Relaxed structures from a DFT study of Ca on Zr's site next to F on O's site in ZrO2 (P21/c); on the O site with 3 Zr at a mean 2.09 Å

They can include metastable forms, forms that only their symmetry keeps from distorting, and reference structures, such as a clean host or a free molecule. Many lattices were held, and may come from another functional. Learned potentials proposed many of the starting structures, and made any amorphous part.

A supercell with the defect (1 Ca, 1 F, 95 O and 47 Zr atoms, net moment 1 μB), relaxed in HSE06:
144
Lattice="-4.2917 -10.4497 -5.2508 4.2917 -10.4497 5.2508 -11.1685 5.2249 5.2802" pbc="T T T"
Zr -3.392 -10.226 -3.743
O -4.958 -9.126 -2.715
O -4.508 -11.804 -2.461
O -4.49 -6.595 -2.503
O -2.627 -14.791 -1.817
O -7.776 -9.568 -1.826
O -2.612 -9.543 -1.847
O -2.624 -4.304 -1.839
Zr -6.059 -10.669 -1.508
Zr -6.08 -5.489 -1.536
Zr -3.815 -13.284 -1.074
Zr -8.975 -8.066 -1.081
Zr -3.811 -8.069 -1.09
O -2.082 -17.428 -0.807
O -7.252 -12.168 -0.789
O -2.121 -12.158 -0.781
O -7.251 -6.972 -0.789
O -12.411 -6.938 -0.768
O -2.104 -6.926 -0.771
O -5.382 -14.408 -0.108
O -0.235 -14.388 -0.126
O -10.535 -9.182 -0.097
O -5.363 -9.186 -0.1
O -0.221 -9.183 -0.142
O -10.514 -3.957 -0.101
O -5.406 -3.977 -0.126
O -0.25 -3.949 -0.117
O -0.151 -19.523 -0.025
O -10.075 -6.499 0.142
O -4.922 -6.501 0.123
O -4.928 -11.72 0.15
O -3.059 -13.951 0.818
O -8.196 -8.737 0.808
O -3.015 -8.744 0.802
O -13.287 -3.545 0.81
O -8.203 -3.491 0.825
O -3.055 -3.51 0.769
Zr -1.292 -18.086 1.108
Zr -1.344 -12.853 1.093
Zr -6.498 -12.842 1.115
Zr -11.647 -7.616 1.118
Zr -6.485 -7.621 1.114
Zr -1.333 -7.59 1.082
Zr -11.636 -2.394 1.129
Zr -6.503 -2.376 1.128
Zr -1.297 -2.424 1.169
Zr 0.943 -10.297 1.411
Zr 0.925 -15.445 1.511
Zr -4.23 -10.234 1.548
Zr -9.394 -5.008 1.543
Zr -4.244 -5.002 1.524
Zr 0.935 -4.998 1.523
Zr -4.238 0.221 1.537
Zr -4.25 -15.445 1.563
Zr -9.395 -10.23 1.55
O -2.539 -16.57 1.83
O -2.517 -11.339 1.848
O -7.67 -6.109 1.826
O -2.534 -6.117 1.837
O -7.687 -0.878 1.846
O -2.518 -0.9 1.805
O -7.68 -11.349 1.853
O -12.846 -6.132 1.863
O -0.68 -14.374 2.505
O -5.805 -14.318 2.528
O -10.963 -9.099 2.531
O -5.791 -9.104 2.522
O -0.604 -9.149 2.521
O -10.95 -3.882 2.526
O -5.802 -3.875 2.503
O -0.654 -3.88 2.518
O -5.813 1.346 2.53
O -0.212 -11.86 2.73
O -5.341 -6.568 2.745
O -5.351 -17.019 2.775
O -5.344 -11.784 2.775
O -10.498 -11.745 2.781
O -10.504 -6.565 2.757
O -0.228 -6.562 2.764
O -10.508 -1.341 2.782
O -5.361 -1.334 2.758
O -8.617 -14.776 3.441
O -3.485 -14.79 3.447
O -8.62 -9.553 3.425
O 1.287 -9.598 3.403
O -3.448 -9.549 3.435
O -8.632 -4.339 3.444
O -3.478 -4.317 3.409
O -8.646 0.909 3.44
Zr -6.912 -10.67 3.749
Zr -1.744 -10.685 3.744
Zr -12.083 -5.45 3.726
Zr -6.909 -5.449 3.732
Zr -1.797 -5.433 3.74
Zr -6.935 -0.206 3.743
Zr -6.924 -15.891 3.751
Zr -12.059 -10.66 3.756
Zr -12.069 -0.209 3.751
Zr 0.369 -13.361 4.136
Zr -9.811 -13.277 4.18
Zr -4.675 -13.277 4.176
Zr -9.813 -8.064 4.16
Zr -4.672 -8.056 4.162
Zr -9.815 -2.835 4.17
Zr -4.68 -2.828 4.166
Zr -9.858 2.432 4.162
Zr 0.422 -7.935 4.254
O -8.098 -6.959 4.438
O -2.947 -12.172 4.471
F 2.121 -12.227 4.455
O -8.107 -12.148 4.495
O -2.956 -6.942 4.471
O -8.114 -1.714 4.469
O -6.23 -9.182 5.145
O -6.24 -3.952 5.127
O -1.106 -9.172 5.167
O -5.777 -6.483 5.348
O -10.936 -11.677 5.398
O -5.774 -11.718 5.4
O -0.617 -11.732 5.373
O -10.958 -6.514 5.357
O -0.651 -6.478 5.408
O -10.934 -1.263 5.407
O -5.779 -1.267 5.388
O -10.952 3.886 5.478
O -9.053 -8.756 6.042
O -3.899 -3.512 6.039
O -3.924 -8.718 6.068
O 1.255 -8.726 6.058
O -9.051 -3.513 6.077
O -9.06 1.706 6.07
Zr -7.335 -7.596 6.369
Zr -2.226 -7.618 6.392
Zr -7.33 -2.38 6.372
Zr -5.119 -10.217 6.805
Zr -5.116 -5.008 6.802
O -8.592 -6.157 7.007
O -8.557 -11.36 7.13
O -3.368 -6.094 7.095
O -8.543 -0.894 7.113
O -6.585 -3.784 7.737
O -6.704 -9.125 7.782
O -6.119 -6.625 7.935
Ca -7.754 -5.346 8.979
